Relaxed structures from a DFT study of these cases:
- solid Fe(C16H28P)2 (C16H28P has SMILES CCCc1[p-]c(CCC)c(CCC)c1CCC); molecular crystal, an ordered model of a disordered crystal
- gaseous Fe(C16H28P)2 (C16H28P has SMILES CCCc1[p-]c(CCC)c(CCC)c1CCC); an ordered model of a disordered crystal

They can include metastable forms, forms that only their symmetry keeps from distorting, and reference structures, such as a clean host or a free molecule. Many lattices were held, and may come from another functional.

The crystal (Fe(C16H28P)2), relaxed in rev-vdW-DF2 with the lattice free:
{"group": "P2_1/c", "cell": {"a": 18.529, "b": 17.421, "c": 9.662, "beta": 92.47}, "sites": [["C", "4e", 0.0002, 0.1758, 0.8474], ["C", "4e", 0.0055, 0.0932, 0.7901], ["C", "4e", 0.0083, 0.0915, 0.6345], ["C", "4e", 0.0293, 0.1828, 0.997], ["C", "4e", 0.0528, 0.6031, 0.9589], ["C", "4e", 0.0627, 0.0853, 0.4151], ["C", "4e", 0.0744, 0.0815, 0.5625], ["C", "4e", 0.1214, 0.0779, 0.3133], ["C", "4e", 0.1277, 0.6198, 0.9129], ["C", "4e", 0.1443, 0.7066, 0.9137], ["C", "4e", 0.1467, 0.0689, 0.6361], ["C", "4e", 0.1628, 0.1535, 0.2956], ["C", "4e", 0.1792, 0.1428, 0.6991], ["C", "4e", 0.195, 0.5659, 0.4847], ["C", "4e", 0.2125, 0.7255, 0.8374], ["C", "4e", 0.2235, 0.1459, 0.1948], ["C", "4e", 0.2494, 0.1274, 0.7831], ["C", "4e", 0.2709, 0.5874, 0.5402], ["C", "4e", 0.3298, 0.5336, 0.4884], ["C", "4e", 0.3315, 0.5182, 0.9963], ["C", "4e", 0.355, 0.2041, 0.5112], ["C", "4e", 0.3765, 0.5562, 0.8867], ["C", "4e", 0.3781, 0.7361, 0.1534], ["C", "4e", 0.4041, 0.0013, 0.2798], ["C", "4e", 0.4055, 0.5579, 0.532], ["C", "4e", 0.4071, 0.7139, 0.2977], ["C", "4e", 0.4159, 0.2447, 0.9637], ["C", "4e", 0.4199, 0.1667, 0.039], ["C", "4e", 0.4322, 0.6299, 0.3031], ["C", "4e", 0.4397, 0.5394, 0.6637], ["C", "4e", 0.4525, 0.6025, 0.4469], ["C", "4e", 0.479, 0.1175, 0.9843], ["Fe", "2b", 0.5, 0, 0], ["Fe", "2c", 0, 0, 0.5], ["H", "4e", 0.0007, 0.6456, 0.433], ["H", "4e", 0.0253, 0.2424, 0.0345], ["H", "4e", 0.0301, 0.2153, 0.7811], ["H", "4e", 0.0404, 0.559, 0.6748], ["H", "4e", 0.0545, 0.0653, 0.8358], ["H", "4e", 0.0565, 0.6954, 0.6606], ["H", "4e", 0.0867, 0.1657, 0.0057], ["H", "4e", 0.0979, 0.738, 0.8658], ["H", "4e", 0.098, 0.0598, 0.2113], ["H", "4e", 0.1243, 0.1984, 0.26], ["H", "4e", 0.1342, 0.5973, 0.8071], ["H", "4e", 0.1398, 0.1697, 0.7665], ["H", "4e", 0.1412, 0.0261, 0.7193], ["H", "4e", 0.1494, 0.7266, 0.0223], ["H", "4e", 0.154, 0.6058, 0.5225], ["H", "4e", 0.1602, 0.0325, 0.3463], ["H", "4e", 0.1687, 0.5903, 0.9806], ["H", "4e", 0.1801, 0.5074, 0.5169], ["H", "4e", 0.1849, 0.0439, 0.5641], ["H", "4e", 0.1852, 0.1725, 0.3978], ["H", "4e", 0.1882, 0.1848, 0.6159], ["H", "4e", 0.1911, 0.5678, 0.3704], ["H", "4e", 0.2021, 0.1328, 0.0891], ["H", "4e", 0.2074, 0.7062, 0.7287], ["H", "4e", 0.2232, 0.7123, 0.3366], ["H", "4e", 0.2392, 0.0903, 0.8724], ["H", "4e", 0.2557, 0.1989, 0.1896], ["H", "4e", 0.2603, 0.6968, 0.8857], ["H", "4e", 0.2607, 0.099, 0.2267], ["H", "4e", 0.2726, 0.5869, 0.6546], ["H", "4e", 0.274, 0.181, 0.8231], ["H", "4e", 0.2831, 0.6469, 0.5098], ["H", "4e", 0.2861, 0.0143, 0.4473], ["H", "4e", 0.2895, 0.0981, 0.7207], ["H", "4e", 0.3022, 0.2331, 0.498], ["H", "4e", 0.3086, 0.5611, 0.066], ["H", "4e", 0.3197, 0.0249, 0.0266], ["H", "4e", 0.3246, 0.5298, 0.3743], ["H", "4e", 0.3272, 0.7055, 0.126], ["H", "4e", 0.3444, 0.6011, 0.8317], ["H", "4e", 0.352, 0.1502, 0.4517], ["H", "4e", 0.3585, 0.0369, 0.239], ["H", "4e", 0.3632, 0.1889, 0.6214], ["H", "4e", 0.3642, 0.0222, 0.5608], ["H", "4e", 0.3652, 0.7229, 0.3737], ["H", "4e", 0.367, 0.138, 0.0232], ["H", "4e", 0.3678, 0.7019, 0.6457], ["H", "4e", 0.3892, 0.593, 0.257], ["H", "4e", 0.4092, 0.2337, 0.8511], ["H", "4e", 0.4172, 0.7214, 0.0749], ["H", "4e", 0.4234, 0.5862, 0.9364], ["H", "4e", 0.4278, 0.176, 0.1519], ["H", "4e", 0.4424, 0.0412, 0.3336], ["H", "4e", 0.4527, 0.7481, 0.8294], ["H", "4e", 0.4682, 0.2253, 0.4791], ["H", "4e", 0.4786, 0.6235, 0.2358], ["P", "4e", 0.0296, 0.604, 0.1366], ["P", "4e", 0.4714, 0.0781, 0.8135]]}

A free molecule (32 C, 1 Fe, 56 H and 2 P atoms), relaxed in rev-vdW-DF2:
91
pbc="F F F"
H -2.033 -4.311 3.59
H -3.497 -3.686 4.384
H -1.905 -3 4.783
H -3.476 1.899 -4.532
H -4.644 0.583 -4.796
H -2.919 0.325 -5.145
H 2.033 4.311 -3.59
H 3.497 3.686 -4.384
H 1.905 3 -4.783
H 3.476 -1.899 4.532
H 4.644 -0.583 4.796
H 2.919 -0.325 5.145
H -2.332 1.434 5.267
H -3.713 2.506 4.938
H -2.058 3.05 4.58
H -3.085 5.025 0.662
H -4.424 4.964 -0.509
H -2.744 5.093 -1.081
H 2.332 -1.434 -5.267
H 3.713 -2.506 -4.938
H 2.058 -3.05 -4.58
H 3.085 -5.025 -0.662
H 4.424 -4.964 0.509
H 2.744 -5.093 1.081
H -3.195 -1.47 3.228
H -3.319 -2.769 2.04
H -3.586 -0.754 -2.943
H -4.121 0.812 -2.336
H 3.195 1.47 -3.228
H 3.319 2.769 -2.04
H 3.586 0.754 2.943
H 4.121 -0.812 2.336
H -3.279 2.345 2.472
H -3.525 0.735 3.147
H -3.636 2.729 -1.33
H -3.94 2.658 0.404
H 3.279 -2.345 -2.472
H 3.525 -0.735 -3.147
H 3.636 -2.729 1.33
H 3.94 -2.658 -0.404
H -0.683 -1.55 3.043
H -0.82 -2.862 1.868
H -1.267 0.06 -3.176
H -1.74 1.687 -2.67
H 0.683 1.55 -3.043
H 0.82 2.862 -1.868
H 1.267 -0.06 3.176
H 1.74 -1.687 2.67
H -0.81 2.047 2.53
H -0.99 0.495 3.346
H -1.21 2.988 -0.966
H -1.428 3.12 0.776
H 0.81 -2.047 -2.53
H 0.99 -0.495 -3.346
H 1.21 -2.988 0.966
H 1.428 -3.12 -0.776
P -1.647 -1.487 -0.58
P 1.647 1.487 0.58
C -2.523 -3.397 3.961
C -3.624 0.809 -4.45
C 2.523 3.397 -3.961
C 3.624 -0.809 4.45
C -2.733 2.179 4.561
C -3.393 4.63 -0.32
C 2.733 -2.179 -4.561
C 3.393 -4.63 0.32
C -2.679 -2.367 2.844
C -3.398 0.331 -3.017
C 2.679 2.367 -2.844
C 3.398 -0.331 3.017
C -2.837 1.598 3.152
C -3.279 3.107 -0.357
C 2.837 -1.598 -3.152
C 3.279 -3.107 0.357
C -1.327 -1.953 2.241
C -1.968 0.616 -2.527
C 1.327 1.953 -2.241
C 1.968 -0.616 2.527
C -1.466 1.162 2.606
C -1.834 2.632 -0.127
C 1.466 -1.162 -2.606
C 1.834 -2.632 0.127
C -1.47 -0.963 1.119
C -1.762 0.223 -1.089
C 1.47 0.963 -1.119
C 1.762 -0.223 1.089
C -1.543 0.459 1.277
C -1.71 1.138 0.012
C 1.543 -0.459 -1.277
C 1.71 -1.138 -0.012
Fe 0 0 0

A free molecule (32 C, 1 Fe, 56 H and 2 P atoms), relaxed in rev-vdW-DF2:
91
pbc="F F F"
H -0.106 -4.825 -3.809
H -1.69 -4.607 -4.587
H -1.592 -4.903 -2.836
H 1.365 5.344 -2.854
H 1.779 5.017 -4.553
H 2.925 4.595 -3.26
H 2.672 -4.945 -1.661
H 4.334 -4.516 -2.126
H 3.984 -5.057 -0.468
H 2.012 4.819 2.855
H 3.443 4.485 3.859
H 3.607 4.625 2.093
H -5.655 -0.949 -1.578
H -4.991 -0.813 0.067
H -4.657 -2.261 -0.908
H -3.866 3.564 -0.317
H -3.603 4.719 -1.644
H -2.543 4.747 -0.216
H -1.169 -4.718 2.712
H -0.536 -4.621 4.372
H -1.783 -3.476 3.826
H -2.446 1.082 4.437
H -1.369 1.216 5.847
H -1.343 2.468 4.583
H -2.029 -2.454 -3.327
H -0.548 -2.375 -4.286
H 1.705 2.538 -4.113
H 0.161 3.279 -3.697
H 4.281 -2.538 -0.579
H 2.971 -2.429 -1.751
H 3.655 2.195 2.819
H 2.075 2.392 3.582
H -3.669 0.586 -1.586
H -3.319 -0.857 -2.536
H -1.412 3.627 -2.193
H -2.71 2.439 -2.269
H 0.5 -2.378 3.855
H 1.116 -3.619 2.767
H 0.642 0.913 4.35
H -0.448 -0.466 4.227
H -0.675 -3.057 -1.293
H 0.798 -3.017 -2.269
H 2.423 2.56 -1.748
H 0.943 3.394 -1.262
H 2.738 -3.461 1.128
H 1.408 -3.481 -0.028
H 2.664 2.787 0.593
H 1.074 2.963 1.34
H -2.46 -0.34 0.367
H -2.204 -1.871 -0.467
H -0.76 2.876 0.062
H -2.142 1.785 0.154
H -1.213 -1.736 2.071
H -0.473 -2.921 0.992
H -0.493 1.91 2.283
H -1.433 0.427 2.138
P 1.325 -0.155 -2.574
P 3.023 -0.103 0.433
C -1.108 -4.385 -3.68
C 1.857 4.623 -3.528
C 3.598 -4.461 -1.31
C 2.956 4.251 2.9
C -4.774 -1.166 -0.955
C -3.092 4.084 -0.905
C -0.877 -4.021 3.515
C -1.436 1.385 4.762
C -1.016 -2.882 -3.424
C 1.225 3.238 -3.408
C 3.335 -3.016 -0.89
C 2.704 2.752 2.75
C -3.515 -0.503 -1.509
C -2.149 3.088 -1.575
C 0.207 -3.057 3.036
C -0.361 0.61 4.003
C -0.201 -2.559 -2.161
C 1.349 2.664 -1.986
C 2.32 -2.923 0.253
C 2.028 2.407 1.412
C -2.284 -0.782 -0.63
C -1.406 2.218 -0.546
C -0.256 -2.228 1.825
C -0.462 0.826 2.483
C -0.054 -1.082 -1.917
C 0.662 1.334 -1.834
C 1.957 -1.525 0.681
C 1.806 0.931 1.231
C -0.997 -0.265 -1.215
C -0.59 1.119 -1.172
C 0.757 -1.201 1.396
C 0.668 0.204 1.709
Fe 0.862 -0.08 -0.332

A free molecule (32 C, 1 Fe, 56 H and 2 P atoms), relaxed in rev-vdW-DF2:
91
pbc="F F F"
H -3.048 4.671 -2.098
H -2.628 4.886 -3.813
H -1.447 5.298 -2.549
H 0.717 -5.109 -2.912
H -0.096 -4.947 -4.487
H -1.057 -5.009 -2.991
H 3.692 -3.967 2.404
H 2.902 -4.613 3.862
H 2.25 -4.996 2.252
H -1.545 4.892 3.215
H -0.284 5.033 4.462
H 0.125 5.285 2.749
H 3.183 4.585 -1.911
H 3.465 4.393 -3.657
H 4.265 3.304 -2.499
H 5.265 -1.086 -2.302
H 5.08 -1.417 -4.041
H 4.485 -2.59 -2.842
H -2.282 -4.916 2.351
H -3.372 -4.402 3.66
H -3.767 -4.017 1.969
H -5.282 0.16 2.725
H -5.154 1.36 4.033
H -5.082 1.881 2.333
H -0.88 3.074 -3.622
H -2.472 2.451 -3.194
H -0.878 -2.632 -3.861
H 0.882 -2.735 -3.783
H 0.863 -3.21 3.394
H 2.292 -2.185 3.546
H 0.874 2.992 3.55
H -0.787 2.604 3.993
H 2.299 2.154 -3.605
H 1.228 3.436 -3.046
H 2.572 -1.246 -3.814
H 3.354 0.248 -3.298
H -2.841 -1.994 3.184
H -1.36 -2.881 3.544
H -2.776 1.839 3.391
H -2.968 0.126 3.754
H -0.422 3.441 -1.129
H -1.994 2.713 -0.784
H -1.021 -3.018 -1.388
H 0.743 -3.11 -1.296
H 1.095 -3.149 0.887
H 2.533 -2.134 1.051
H 0.245 3.242 1.174
H -1.458 2.962 1.548
H 2.884 1.677 -1.142
H 1.67 2.861 -0.68
H 2.508 -1.997 -1.38
H 3.178 -0.435 -0.908
H -2.409 -2.183 0.737
H -0.988 -3.181 1.042
H -2.922 1.405 0.959
H -3.291 -0.291 1.233
P -1.528 -0.149 -1.707
P 1.427 0.493 1.729
C -2.232 4.579 -2.834
C -0.124 -4.624 -3.435
C 2.715 -4.202 2.858
C -0.487 4.681 3.439
C 3.328 3.844 -2.713
C 4.59 -1.514 -3.061
C -2.941 -4.101 2.694
C -4.776 1.089 3.036
C -1.685 3.154 -2.871
C -0.045 -3.104 -3.311
C 1.826 -2.962 2.915
C -0.179 3.193 3.286
C 2.145 2.881 -2.789
C 3.231 -0.817 -3.039
C -2.173 -2.785 2.804
C -3.259 0.913 3.037
C -1.152 2.699 -1.501
C -0.091 -2.637 -1.847
C 1.561 -2.372 1.52
C -0.431 2.692 1.853
C 1.931 2.128 -1.465
C 2.546 -0.932 -1.667
C -1.583 -2.348 1.453
C -2.72 0.56 1.64
C -0.534 1.328 -1.548
C -0.041 -1.14 -1.711
C 0.709 -1.134 1.563
C -0.211 1.21 1.714
C 0.872 1.059 -1.546
C 1.157 -0.355 -1.638
C -0.725 -1.116 1.542
C -1.25 0.228 1.63
Fe -0.011 0.037 0.002
